{"compound": "bare monoclinic HfO2(-111)", "system": "O atom (in C12H10Co2O6; bonded to C, and to Hf of the surface; O-C 1.25 Å, O-surface Hf 2.14 Å) of reacted dicobalt hexacarbonyl tert-butylacetylene (rearranged), coverage 0.76 per nm²", "method": "r2SCAN+rVV10", "remark": "other products may be lower", "vertical distance above the highest heavy atom of the adsorbate-free surface [Å]": 0.8}
{"compound": "reaction of adsorbed WCl5 with adsorbed AlH3 to form adsorbed AlH3Cl and WCl4 on W(110)", "method": "RPBE//rev-vdW-DF2", "remark": "close to its periodic image, so may depend on the cell's size; only an estimate, as no saddle converged", "activation energy relative to the separately adsorbed reactants [eV]": 0.17}
{"compound": "TiSi", "space_group": "Pnma", "system": "interstitial Ir", "method": "PBEsol on r2SCAN geometries", "remark": "not checked against measurements", "solution energy of Ir relative to bulk Ir [eV]": 3.20}
{"compound": "F diffusion along the Σ7 (21-30)[0001] symmetric tilt grain boundary in hcp Ru", "method": "RPBE", "remark": "the same calculation in r2SCAN missed its lab check", "segregation energy relative to the most stable site in bulk Ru (negative = favourable) [eV]": -2.00}
{"compound": "amorphous Ga2O3", "system": "one Kr atom, at one cell's lowest site, centred 1.38 Å from the nearest atom of the undisturbed glass, closest contact Kr to O 2.78 Å", "method": "r2SCAN on r2SCAN+rVV10 geometries", "remark": "not checked against measurements; a learned potential made the glass; bonds of the glass change", "dissolution energy (referenced to the free gas, negative if favorable) [eV]": 1.53}
{"compound": "gas-phase protolysis Ni(CH2CHCH2)Cp + HBr → NiCpBr + CH3CHCH2", "method": "CCSD(T)//ωB97X-D3(BJ)", "remark": "the same calculation in ωB97M-V missed its lab check on transition metals' reaction enthalpies; a large T1 diagnostic", "ΔH_r(T = 298 K) [kJ mol⁻¹]": -34.1}
{"compound": "H loss from cyclo[C(CH2CH3)CH2CH2CH2CH2]* to the surface, giving cyclo[C(CH2CH3)CH2CH2CH2CH]* + H*, on Al/Ru-terminated RuAl(110)", "method": "rev-vdW-DF2", "remark": "not checked against measurements", "ΔE of reaction with adsorbates at infinite separation [eV]": -0.71}
{"compound": "(Ca, Hf) co-substituted perovskite BaTiO3 (4 Ca on Ba sites and 4 Hf on Ti sites per 8 formula units)", "system": "single SQS, zero stress, space group P1", "method": "HSE06 on r2SCAN+rVV10 geometries", "remark": "not checked against measurements", "theoretical E_g [eV]": 4.14}
{"compound": "reaction IrCl3(g) + SiH3N(CH3)2(g) → Ir(N(CH3)2)Cl2(g) + SiH3Cl(g) (ligand exchange)", "method": "transition-state theory with Eckart tunneling on PBE0-D3(BJ)//ωB97X-D3(BJ)", "remark": "not checked against measurements; needs a change of spin, so may be far slower; overstated, as the saddle lies below the reactants; strong spin-orbit coupling is left out", "log10 of the high-pressure rate constant k_∞ (cm³ molecule⁻¹ s⁻¹) on the triplet potential energy surface at T = 100 °C": -9.5, "log10 of the high-pressure rate constant k_∞ (cm³ molecule⁻¹ s⁻¹) on the triplet potential energy surface at T = 200 °C": -9.5, "log10 of the high-pressure rate constant k_∞ (cm³ molecule⁻¹ s⁻¹) on the triplet potential energy surface at T = 300 °C": -9.8, "log10 of the high-pressure rate constant k_∞ (cm³ molecule⁻¹ s⁻¹) on the triplet potential energy surface at T = 400 °C": -10.6}
{"compound": "cubic BN (F-43m) with Mg at 3.12% of the B positions and a dopant density of 2.7 × 10²¹ /cm³", "system": "periodically doped with neutral impurities, r2SCAN cell parameters from before doping, excluding SOC", "method": "HSE06 on r2SCAN geometries", "remark": "not checked against measurements; its carriers are neither clearly free nor bound", "energy shift of the bottom of the conduction band on doping, with the cores of the host atoms lined up [eV]": 0.022, "spectral weight retained by the conduction band edge [%]": 97, "percentage contribution of magnesium to the conduction band minimum (CBM) [%]": 2.3}
{"compound": "a-ZnSnO3", "system": "one H2 molecule, guest in the most stable position of one cell, its centre 2.32 Å from the nearest atom of the empty glass, nearest guest–host pair H–O at 2.23 Å", "method": "r2SCAN+rVV10", "remark": "not checked against measurements; a learned potential made the glass; for the intact gas, which may also react with the glass", "dissolution energy (referenced to the free gas, negative if favorable) [eV]": 0.26, "zero-point energy correction to the solution energy [eV]": 0.15}
{"compound": "α-Al2O3", "space_group": "R-3c", "system": "Hf–C defect pair (Hf_Al–C_O), charge +1, atom: C with 1 O at 1.73 Å, 3 Al at 1.97 to 2.01 Å and 1 Hf at 2.17 Å, part of the defect", "method": "r²SCAN", "ground-state q_Bader(C) [e]": -1.55}
{"compound": "bare RuO2(110)", "system": "ordered monolayer of the carboxylic acid C19H38O2 (R-COOH → RCOO* + H*, R = octadecyl, H* on a surface anion), 2.55 molecules per nm², 1 per cell", "method": "optB88-vdW on rev-vdW-DF2 geometries", "remark": "this kind of calculation missed its lab check; r2SCAN+rVV10's magnetism here may be an artefact; such changes were mostly too negative; noisy by about 0.05 eV; without spin, though the layer may be magnetic", "work function shift ΔΦ on coating [eV]": -0.98}
{"compound": "amorphous In-Ga oxide (In:Ga = 1:1)", "system": "In atom (bonded to 5 O at 2.07 to 2.21 Å), defect-free, quenched sample 5", "method": "r2SCAN with semicore states", "remark": "such values missed their lab check, which had only other elements; a learned potential made the glass", "nuclear quadrupole interaction constant C_Q(¹¹⁵In) [MHz]": 321}
{"compound": "amorphous mixed oxide of indium, gallium and zinc in the atomic proportions 10:1:1", "system": "Ga atom (with a share of the trapped electrons; neighbours O at 1.84, 1.88 and 1.94 Å; nearest metal In at 2.90 Å; 1.72 Å from the defect) at an O vacancy (charge 0; the missing O was bonded to 3 In and 1 Ga; nearest metals Ga at 1.7 Å, In at 1.9 Å, In at 2.4 Å, In at 2.9 Å and In at 3.5 Å)", "method": "r²SCAN", "remark": "not checked against measurements; a learned potential made the glass; with the core hole its sign may differ", "initial-state Ga 1s core-level binding energy shift relative to the Ga average in the defect-free film [eV]": 0.24, "Ga 1s binding energy shift in the initial-state approximation, relative to the same atom without the defect [eV]": 0.19}
{"compound": "single H atom adsorbed on Hf(0001)", "method": "GGA-PBEsol", "remark": "the same calculation in r2SCAN+rVV10 missed its lab check on barriers", "minimum activation energy for surface diffusion by hopping [eV]": 0.285}
{"compound": "the gas-phase dissociative electron attachment e⁻ + CHF2CF2CHF2 → CHF2CFCHF2⁻ + F", "system": "parent molecule: 1,1,2,2,3,3-hexafluoropropane", "method": "CCSD(T)//ωB97X-D3(BJ)", "remark": "not checked against measurements", "thermodynamic threshold (T = 0 K) [eV]": 3.04}
{"compound": "the aqueous cleavage of the Zn-O bond of Zn(OH)(H2O)2-OSn(OH)3 (a cluster model of an oxide of In, Ga, Zn or Sn, such as IGZO or ITO) by H2O2 (keeping its O-O bond)", "system": "3 further explicit waters, etchant at 1 mol/L, a path on which the metal first binds the new group", "method": "PBE0-D3(BJ)/SMD//B3LYP-D4", "remark": "this method missed its lab check; the change with temperature is unreliable; the metal has fewer neighbors than in many solids, so may react far more easily than its film; the metal may hold too few waters; ωB97M-V's barriers on metals are below measured ones; forms with a further bridge, which can be much lower, were left out", "log10 of the reaction rate per bond in 1/s from the Eyring equation at 80 °C with 1 M etchant": 6.4}
{"compound": "the gas-phase abstraction YCl3 + CH3 → YCl2 + CH3Cl", "method": "ωB97X-D3(BJ)", "S(TS) − S(separated reactants) at 298 K and 1 bar on the doublet spin surface [J/(mol K)]": -119.2, "ZPE contribution to ΔH‡ relative to the separated reactants on the doublet surface [kJ mol⁻¹]": 14.7}
{"compound": "Pbcn ZrO2 (100) slab in vacuum (6 cation layers)", "system": "indexed with a = 5.0 Å, b = 5.6 Å, c = 5.2 Å, coverage of 1 HF per 29 Å² on each surface", "method": "HSE06 on r2SCAN+rVV10 geometries", "remark": "not checked against measurements; the Pbcn crystal isn't quite a minimum", "γ_surf (mean of both faces, relative to the crystal and free HF at 0 K) [J/m^2]": 0.57, "formation energy relative to monoclinic P21/c bulk and gas-phase HF at 0 K [meV per cation]": 283.5}
{"compound": "gallium zinc oxide (amorphous, 2 Ga per 1 Zn)", "system": "O atom (neighbours Zn at 1.87 Å (which has 4 O), Ga at 1.88 Å (5 O), Zn at 1.95 Å (4 O)), pristine, quenched model 8, 1 eV broadening, energies calibrated against the measured ZnO peak", "method": "r2SCAN with half a core hole", "remark": "such values missed their lab check; a learned potential made the glass", "O K-edge XANES onset energy at σ = 0.25 Mb [eV]": 531.92, "O K-edge XAS intensity-weighted average energy (IWAE, 528–548 eV) [eV]": 539.27, "position of the 1st of 3 absorption peaks at the O K edge [eV]": 535.1, "hν at the 2nd of 3 O K-edge absorption maxima [eV]": 542.5, "energy of the 3rd of 3 absorption maxima at the oxygen K edge [eV]": 546.7}
{"compound": "perovskite SrHfO3 with 1 In for Hf and 1 F for O in 8 formula units", "system": "lowest arrangement found, stress-free, space group P1, pseudocubic axes a ≤ b ≤ c", "method": "LDA", "remark": "the same calculation in PBEsol on the r2SCAN+rVV10 structure missed its lab check", "optical relative permittivity parallel to a": 4.37, "clamped-ion permittivity along the b axis": 4.37, "optical dielectric constant along the c axis": 4.28}
{"compound": "reaction Pt(CH3)3Cp(g) + CH3CH(CH3)OH(g) → Pt(s) + CH3C(CH3)O(g) + 4 C2H2(g) + 4 H2(g)", "method": "optB88-vdW//rev-vdW-DF2", "remark": "this method missed its lab check, putting depositions too far uphill", "electronic energy of reaction [eV]": 9.11, "Gibbs reaction energy at 200 °C, all gases at 1 bar each [eV]": 3.28, "Gibbs reaction energy at 300 °C, all gases at 1 bar each [eV]": 2.30, "Gibbs reaction energy at 400 °C, all gases at 1 bar each [eV]": 1.31}
{"compound": "O migration (inward) at ZrSi2(021) (Si termination)", "system": "axes c < a < b, the most weakly bound atom of an adsorbed layer of 4.9 O atoms/nm² (3 per cell), with the others left on the surface, from its most stable site up to 2.58 Å deep to that 2.58 to 5.16 Å deep", "method": "r2SCAN+rVV10 on rescaled rev-vdW-DF2 geometries", "remark": "not checked against measurements", "energy barrier for the entire pathway, neglecting zero-point vibrational energy [eV]": 1.34}
{"compound": "gas-phase dissociative ionization e⁻ + PMe2(tBu) → PMe2 + tBu⁺ + 2 e⁻", "method": "r2SCAN-D4//ωB97X-D3(BJ)", "remark": "not checked against measurements", "thermodynamic threshold (T = 0 K) [eV]": 9.19}
{"compound": "a free-standing (111) film of 2 cation layers cut from non-polar orthorhombic (Pbcn) Hf0.5Zr0.5O2", "system": "indexed on a 4.9 × 5.7 × 5.2 Å cell, Hf and Zr in alternate planes, bare", "method": "r2SCAN+rVV10", "remark": "this method missed its lab check; it may have no barrier to the lower form; only metastable", "percent change in the distance between cation planes 1 and 2 with respect to the bulk (counting from the side with the higher vacuum level) [%]": -2.0}
{"compound": "a regular Ge-Ge bond near the interface of nitrided GeO2 on Ge(001)", "system": "1.1 Å into the Ge from interface 2, at a site bonded to 3 Ge + 1 N", "method": "TASK", "remark": "one site in one model; one charge is only metastable; its rebonding leaves an atom further out short of a bond; the same calculation in HSE06 missed its lab check", "ε(+2/+1) − E_VBM, Ge [eV]": -0.14, "ε(+1/0) − E_VBM, Ge [eV]": -1.75}
{"compound": "amorphous In-Ga-Zn oxide (In:Ga:Zn = 3:2:1)", "system": "Ga atom (bonded to 4 O; to 6 O without the defect; 2.49 Å from the defect) at an O vacancy (charge +2; the missing O was bonded to 1 In, 2 Ga and 1 Zn; nearest metals Zn at 2.4 Å, Ga at 2.5 Å, In at 2.8 Å, Ga at 2.9 Å and Ga at 3.5 Å)", "method": "r²SCAN", "remark": "not checked against measurements; a learned potential made the glass; without the cell's charged background, about 0.2 eV higher per unit of positive charge; with the core hole its sign may differ", "initial-state Ga 1s core-level binding energy shift relative to the Ga average in the defect-free film [eV]": 0.35, "Ga 1s binding energy shift in the initial-state approximation, relative to the same atom without the defect [eV]": 0.13}
{"compound": "anatase TiO2 with 4 Zn for Ti and 8 Sb for Ti in 12 formula units", "system": "lowest arrangement found, stress-free, space group Cm", "method": "r2SCAN+rVV10", "remark": "not checked against measurements", "Zn-site ECoN": 5.8, "maximum Zn displacement from the ideal position [Å]": 0.13, "maximum O displacement from the ideal position [Å]": 0.17}
{"compound": "HfSiO4", "space_group": "I41/amd", "system": "P on Si's site next to Si on Hf's site, charge 0, spin 1/2, about C1 symmetry, nucleus: Si with 3 O at 1.75 to 1.78 Å, part of the defect and with the most spin", "method": "HSE", "remark": "the isotropic part lacks core polarization", "eigenvalue of A(²⁹Si) closest to zero [MHz]": -2599, "²⁹Si hyperfine parameter A_2 (principal values ordered by magnitude) [MHz]": -2602, "largest-magnitude principal component of A(²⁹Si) [MHz]": -2741}
{"compound": "gaseous HfCl(NMe2)2", "system": "name: chlorobis(dimethylamido)hafnium", "method": "binary-encounter-Bethe (BEB) theory on G0W0 levels//ωB97X-D3(BJ)", "remark": "not checked against measurements", "total ionization cross section at an incident electron energy of 50 eV [Å²]": 25.0, "total ionization cross section at an incident electron energy of 70 eV [Å²]": 26.1, "total ionization cross section at an incident electron energy of 100 eV [Å²]": 25.1, "total ionization cross section at an incident electron energy of 200 eV [Å²]": 19.6, "total ionization cross section at an incident electron energy of 500 eV [Å²]": 11.4, "total ionization cross section at an incident electron energy of 1000 eV [Å²]": 6.85}
{"compound": "F diffusion along the coincidence interface of Ru(0001) with Ti-terminated TiN(111)", "system": "matched at 16:13 surface cells, rotated by 13.9°, TiN strained by 0.3% and 0.3%", "method": "RPBE", "remark": "the same calculation in r2SCAN missed its lab check; an idealized interface", "diffusion barrier of the F_RuV_Ru pair along [2-1-10] [eV]": 2.84, "diffusion barrier of the F_RuV_Ru pair along [01-10] [eV]": 2.84, "activation energy for migration of interstitial F along [2-1-10] [eV]": 1.81, "activation energy for migration of interstitial F along [01-10] [eV]": 1.81}